DFT results

Sc2FeRu3C2P2 (space group Cm) (-1.6% biaxial strain in the (100) plane) was studied in r2SCAN meta-GGA, where its unit-cell parameter a equals 11.16 Å, its b-axis lattice constant equals 3.511 Å, its cell parameter along the c axis equals 6.659 Å, its density equals 6.809 g/cm3, its mean distance to the closest neighbouring atom equals 2.030 Å and its shortest Sc–neighbor distance in the first coordination shell equals 2.419 Å.
Within HSEsol+SOC, Lu2Pd5B4 (space group Fmmm) is found to have an average volume per atom of 13.1 A^3/atom.
Within DFT (PBEsol), La2FeAlO6 (space group C2/m) (+1% biaxial strain in the (001) plane) (remark: doubtful) is found to have a directional harmonic mean hole mass ⟨1/mh*⟩⁻¹ of 1.693 m_e.
Within DFT-LDA, Fe7Re6 (space group R-3m) (remark: doubtful: it includes the strain energy of another functional's geometry) is found to have a formation energy from the elements of -0.16 eV per atom.
Within DFT (PBEsol), Co4CuRuAl2 (space group Cmmm) is found to have a magnetic moment per atom of 0.34 Bohr magnetons per atom.
Mg3VIr4 (space group R-3m) was studied in vdW-DF3-opt1 (remark: doubtful: it includes the strain energy of another functional's geometry), where its formation energy from the elements equals -0.43 eV per atom.
InB2P2Sb (space group P3m1) was studied in PET-OMAD-S (machine-learned potential), where its c44 equals 45.49 GPa, its ν_VRH equals 0.274, its estimated Vickers hardness (empirical correlation) equals 7.323 GPa, its longitudinal sound velocity vl (polycrystalline) equals 5.596 km/s, its transverse acoustic velocity vT in polycrystalline form equals 3.124 km/s and its elastic Debye temperature θD equals 396.4 K.
Within SevenNet-0 (machine-learned potential), VCrB2 (space group Pm) is found to have an average volume per atom of 8.7 A^3/atom.
Within optPBE-vdW, Ru4IrCu3Al8 (space group Amm2) is found to have a density of states within about 0.4 eV of the Fermi energy of 0.371 states/eV per atom.
Y2ZnIn (space group Fm-3m) was studied in HSE12, where its density of states within about 0.2 eV of the Fermi energy equals 0.459 states/eV per atom and its mean carrier speed at the Fermi energy equals 5.186 10⁵ m/s.
Sc3InO6 (space group R3) (on the lattice of Sc3VO6) was studied in GW (G0W0@r2SCAN), where its calculated minimum direct energy gap equals 6.220 eV and its median photon energy of the optical transitions equals 10.25 eV.
Within HSE06 hybrid DFT, Hf3B4 (space group Immm) (at 10 GPa) is found to have an average volume per atom of 11.1 A^3/atom.
Within TM, Fe3Au5CoNi (space group Pm) is found to have a magnetic moment per atom of 1.15 Bohr magnetons per atom.
PbTaNbO6 (space group P-1) (P-1 order with 33% unlike pairs) was studied in HSE06 hybrid DFT, where its formation energy from the elements equals -2.55 eV per atom.
CoRuAs (space group F-43m) was studied in PET-OMat-S (machine-learned potential), where its formation energy from the elements equals 0.01 eV per atom.
Within PBEsol+SOC, Y3Fe2Au (space group P4/mmm) is found to have a largest magnitude of the atomic orbital moment μL of 0.067 μ_B.
double perovskite Ba2ZnMoO6 was studied in sX-LDA, where its calculated minimum direct energy gap equals 3.535 eV and its median photon energy of the optical transitions equals 8.440 eV.
RbLiCuAs (space group P2_1/m) (+3% biaxial strain in the (001) plane) was studied in DFT (PBEsol), where its average volume per atom equals 25.8 A^3/atom.
Within r2SCAN meta-GGA, Ru2Al3Ga (space group C2) is found to have a unit-cell parameter a of 4.702 Å, a b-axis lattice constant of 8.017 Å, a cell parameter along the c axis of 4.962 Å, a density of 7.095 g/cm3, a mean distance to the closest neighbouring atom of 2.564 Å and a conventional-cell β of 118.0 degrees.
Ni5PtCu10 (space group Cmmm) was studied in vdW-DF (remark: doubtful), where its density of states within about 0.4 eV of the Fermi energy equals 1.040 states/eV per atom.
Within r2SCAN meta-GGA, MnPd3Au4 (space group Immm) is found to have a density of 14.86 g/cm3, a mean distance to the closest neighbouring atom of 2.793 Å, a unit-cell parameter a of 3.987 Å, a b-axis lattice constant of 4.059 Å, a cell parameter along the c axis of 16.04 Å and a mean distance d_avg of the 12 nearest atoms from the Au site of 2.860 Å.
SrCaIrPtSn4 (space group Amm2) (-1% biaxial strain in the (001) plane) was studied in HISS, where its density of states within about 0.2 eV of the Fermi energy equals 0.280 states/eV per atom, its strain energy equals 3.026 meV/atom and its average in-plane stress (tensile positive) equals -2.171 GPa.
Within vdW-DF-C09, YAlCl6 (space group C2) (remark: doubtful: it includes the strain energy of another functional's geometry) is found to have a formation energy from the elements of -2.33 eV per atom.
Nb5Cu (space group P4/mmm) was studied in SevenNet-l3i5 (machine-learned potential) (remark: without LO-TO splitting), where its highest optical phonon frequency at Γ equals 186 cm-1.